Computed values

We ran ωB97M-V//ωB97X-D3(BJ) on gaseous Cr(CO)4(N2) (name: tetracarbonyl(dinitrogen)chromium) and found that its Cr 3d share of the orbital emptied by vertical ionization is 73 %, its O 2p share of the orbital emptied by vertical ionization is 13 %, its C 2p share of the orbital emptied by vertical ionization is 8 % and its root-mean-square radius of the orbital emptied by vertical ionization is 1.6 Å.